Computed values

formula, space group, method, bulk modulus K [GPa]
Pt5 Se1 Y3, P4/nmm, r²SCAN, 122
Hf3 N5 Rb1 Ti1, P2₁/m, r²SCAN, 175
Ba2 O5 U1, Pnma, r²SCAN, 67
B10 Hf4 Pb1 Ti2 Tl1, P3m1, r²SCAN, 149
Cu3TaTe4, P3m1, r²SCAN+rVV10, 42
Ga1 Hg1 In1 P4 Sn1, I4̄, r²SCAN+rVV10, 74
B1 Ca1 O3 Sb1 Sr2, P6₃/m, r²SCAN, 58
B1 Ga3 O6, Pnma, r²SCAN, 213
Pt4 Sc1, P4/m, r²SCAN, 228
B2 C1 Ti2, R3̄m, r²SCAN, 256
Fe1 Ge1 K2 O9 Si2, P1̄, r²SCAN+U, 84
Ba1 O5 Sc3, Cmcm, r²SCAN, 152